DFT results

S at the Cu/TiN coincidence phase boundary with (111) planes facing each other and N-terminated TiN, area per solute 0.66 nm², supercell with 4:3 surface cells, rotation angle 30°, in-plane strains in TiN of -2.4% and -2.4%
functional: r²SCAN
remark: not checked against measurements; an idealized interface, with no sites tried inside the TiN
ΔE_seg (free surface) for a solute moving from a bulk Cu substitutional site onto the Cu fracture surface, negative if bound: -2.21 eV

CH3CH(C)CH3 adsorbed on Al-terminated γ-TiAl(110)
functional: rev-vdW-DF2
remark: this method missed its lab check
formation energy relative to CH4(g) and H2(g): 2.56 eV

amorphous phase of In-Ga-Zn-O with 4:1:1 cation stoichiometry, In atom (bonded to 5 O at 2.08 to 2.21 Å), pristine structure from quench run 2
functional: HSE06 on r2SCAN geometries
remark: such values missed their lab check, which had only other elements; a learned potential made the glass; the sign means little, as η is near 1
C_Q(¹¹⁵In): 198 MHz

bare Ir(111), surface Ir atom (bonded to 9 Ir, and to W of the adsorbate; level with the adsorbate-free surface's top heavy atom; one of 2 alike) beside reacted W(CO)6 (split into C4O4W (on Ir) and 2 × CO (on Ir)), coverage 0.98 per nm²
functional: r2SCAN on r2SCAN+rVV10 geometries
remark: other products may be lower
Bader effective charge of iridium in the ground state: -0.21 e
final-state partial charge on Ir from Bader analysis, including the charge of the core hole: -0.35 e
peak-to-peak variation of the initial-state iridium 4f7/2 shift among like atoms: 0.16 eV

gaseous VCl3I, name: trichloroiodovanadium
functional: ωB97X-D3(BJ)
zero-point energy: 0.141 eV
min. harmonic vib. freq.: 70 1/cm
highest harmonic vibrational frequency: 528 1/cm

polar orthorhombic (Pca21) Hf0.5Zr0.5O2, (111) film at -2% biaxial strain, one quasi-random Hf16Zr16O64 cell
functional: r²SCAN
remark: not checked against measurements
average clamped static dielectric constant: 22.4
static relative permittivity ε_r along the film normal at constant strain: 23.8
average high-frequency dielectric constant ε_∞: 4.89
static dielectric tensor component ε_11 at fixed strain, with 1 along the long axis a: 19.5
constant-strain static dielectric constant, b-axis component: 24.0
ε_33^S (static, polar axis c): 23.6

dissociation step Mo(NH3)(PF3)(ad) → Mo(PF3)(ad) + NH3(ad) on β-Mo2N(001) with mixed Mo/N termination
functional: harmonic transition-state theory on rev-vdW-DF2
remark: this method missed its lab check on barriers
log10 of the forward rate coefficient in s⁻¹ at 200 °C: 8.4
log10 of the forward rate coefficient in s⁻¹ at 300 °C: 9.1
log10 of the forward rate coefficient in s⁻¹ at 400 °C: 9.6

5-layer stack of MoS2 in AbA BaB CbC BaB AbA stacking, stacking written from the bottom layer up, anion sites capitalized
functional: rev-vdW-DF2
remark: not checked against measurements
calculated E_gap: 0.95 eV

gaseous TiCp2Me2⁻, doublet, anion of: bis(cyclopentadienyl)dimethyltitanium
functional: ωB97X-D3(BJ)
spin population (Hirshfeld) of each Me ligand: 0.03

an N vacancy near the interface of Si3N4 on Si(001), 0.1 Å into the Si from interface 1, at a site bonded to 3 Si
functional: HISS
remark: one site in one model; the same calculation in HSE06 missed its lab check
thermodynamic charge-state transition energy (+1/0) from the top of the silicon valence band: 0.54 eV
thermodynamic charge-state transition energy (0/-1) from the top of the silicon valence band: 1.17 eV

β-Si3N4(0001) with surface group densities of 6.0 nm⁻² (OH) and 6.0 nm⁻² (NH), reaction O-H* + Hf(MeCp)2Me2 → O-Hf(MeCp)2Me* + CH4 (Hf(MeCp)2Me2 = dimethylbis(methylcyclopentadienyl)hafnium), surface cell area 1.50 nm²
functional: r2SCAN+rVV10
remark: the slab has a lower form
q_Bader of the reacting O atom at the transition state: -1.53 e
q_Bader of the reacting H atom at the transition state: 0.45 e
q_Bader of the reacting Hf atom at the transition state: 2.17 e
q_Bader of the reacting C atom at the transition state: -0.49 e

RhMoP [Pnma, #62], b is the shortest and c the longest lattice vector
functional: r²SCAN
unit cell dimension a: 5.948 Å
b lattice parameter: 3.918 Å
lattice constant c: 6.978 Å